Computed values

SiH2Cl2 adsorbed on the hydroxylated (0001) surface of α-Al2O3 carrying 5.1 terminal and 5.1 bridging OH per nm², undissociated, 0.73 molecules/nm² by HSE06-D3//r²SCAN+rVV10 (remark: not checked against measurements; at best metastable, as a reacted form is lower in r2SCAN+rVV10) => E_ad (negative values indicate attraction to the surface) -0.69 eV
gaseous BH2(OiPr), name: isopropoxyborane by binary-encounter-Bethe (BEB) theory on Hartree-Fock orbitals with an ωB97M-V threshold (remark: this method missed its lab check) => peak value of the total electron ionisation cross-section Q_ion 11.5 Å²
monoclinic ZrO2, vanadium substituting for Zr, charge -2, spin 3/2, about C1 symmetry, nucleus: V with 6 O at 2.05 to 2.30 Å, part of the defect and with the most spin by DD-PBE0 on HSE06 geometries => local spin population from Voronoi analysis 2.671 electrons
hydroxylated β-Ga2O3(010) surface with 5.8 terminal and 5.8 bridging OH groups per nm², band of the Ga-O stretch of OH bonded to Ga (mixed with the antisymmetric Ga-O stretch of OH bonded to two Ga; the 3rd highest in wavenumber of 3 such; 2 modes per cell), simulation cell of 1.4 nm² by r²SCAN+rVV10 (remark: such values missed their lab check in r2SCAN+rVV10; noisy force constants) => ω_harm (intensity-weighted mean) 504 1/cm, harmonic vibrational frequency upon H-to-D isotopic substitution 492 1/cm